Task: estimate the rMS-RPBEl result for RuCs4O4 (space group C2/m).
Answer: largest local spin magnetic moment μ_spin 1.303 μ_B

Q: What does r2SCAN give for Pd2PtLi (space group P4/mmm)?
A: The DOS near E_F (about ±0.2 eV) is 0.773 states/eV per atom, the average band velocity magnitude at E_F is 3.867 10⁵ m/s, the Hill-averaged shear modulus G_H is 58.04 GPa, the Hill Young's modulus E_H is 154.8 GPa, the c11 is 201.2 GPa and the c12 is 113.8 GPa.

Q: What does r2SCAN give for double perovskite La2MgGeO6 (-2% isotropic strain within the (0001) plane)?
A: The conduction-band effective mass is 1.22 mₑ.

Q: What does LDA give for Ni7V (space group P-6m2)?
A: The DOS near E_F (about ±0.2 eV) is 1.472 states/eV per atom.

Q: What does HSE06+BSE give for fcc Ar (space group Fm-3m)?
A: The exciton binding energy (lowest direct state) is 2.466 eV, the lowest bright exciton energy is 7.731 eV and the index of refraction n at a wavelength of 589 nm accounting for electron-hole attraction is 1.396.
Experimentally, it has an exciton binding energy of 2.1 eV (solid, single crystal, n=1 Frenkel exciton) and a refractive index of 1.29 (solid, at 488 nm, 60 K).

Task: estimate the r²SCAN+SOC result for Np2KTe6 (space group Immm) (remark: doubtful: the k-mesh, or the interpolation on it, may be too coarse).
Answer: magnetic moment 0.68 μ_B/atom

Q: What does r2SCAN give for La2SiO5 (space group C2/c) (-1.5% isotropic strain within the (001) plane)?
A: The distance from silicon to the furthest atom in its first coordination sphere is 1.650 Å and the lattice strain perpendicular to the (001) planes is 0.858 %.

Task: estimate the HSEsol result for Fe13Ge3 (space group Pm-3m).
Answer: calculated bandgap energy 0.00 eV

Q: What does PBEsol give for Ni6Ru2Si3Ge (space group Pm) (+0.5% isotropic strain within the (100) plane)?
A: The DOS near E_F (about ±0.4 eV) is 0.612 states/eV per atom, the strain energy is 0.464 meV atom⁻¹ and the average in-plane stress (tensile positive) is 1.227 GPa.

Q: What does PBEsol give for AgNiCo3Nb (space group R3m) (under 2 GPa pressure)?
A: The magnetic moment is 0.37 μ_B/atom.

Q: What does r2SCAN give for ZnBa3P2O (space group P4/mmm) (under 4.5 GPa pressure)?
A: The volume is 28.4 Å^3/atom.

Q: What does PET-MAD-S 1.6 (machine-learned potential) give for Sn2Cd2SeS3 (space group I4/mmm)?
A: The volume is 23.1 Å^3/atom.

Q: What does vdW-DF3-opt1 give for COS (space group R3m)?
A: The K_0 is 9 GPa.

Q: What does LDA give for rock-salt GaN (+1.5% (110) biaxial strain, out-of-plane dimension fixed)?
A: The calculated bandgap energy is 0.30 eV.
In the lab, unstrained GaN (P63mc) shows a band gap of 3.39 eV (bulk).

Task: estimate the WC result for NiAs-type PtSb.
Answer: DOS near E_F (about ±0.2 eV) 0.476 states/eV per atom and average band velocity magnitude at E_F 7.425 10⁵ m/s

Task: estimate the vdW-DF-C09 result for BiYC3N6 (space group Cm).
Answer: directional harmonic mean hole mass ⟨1/m_h*⟩⁻¹ 0.334 mₑ